Computed values

formula & space group & system & functional & δ$_{IS}$ (Ir, rel. to Ir metal) [mm/s] \\
\hline
La2RhIrGa4 & Amm2 & 193Ir Mössbauer spectrum & DFT-r2SCAN & 0.70 \\